When NiTa₂F₁₂ (space group P1̄, #2) is calculated with r2SCAN+U+rVV10, the electron mass within layers is 20 m_e, the electron density of states mass is 12 m_e, the effective density of conduction states at 300 K is 1e+21 per cm³, the distance to the next conduction band of its spin is 0.02 eV, the distance to the conduction bottom of the other spin is 0.44 eV and the hole mass is 18 m_e.
When Mg₄PdPt₃ (space group R3̄m, #166) is calculated with r2SCAN, the resistivity times mean free path along worst axis is 11.0 ×10⁻¹⁶ Ω m².
When Y₅Ge₂B₈ (space group P4/mbm, #127) is calculated with r2SCAN, the bulk modulus is 127 GPa.
We ran r2SCAN on Mg₃Pd₄ (space group R3̄, #148) and found that its formation energy is -0.66 eV per atom.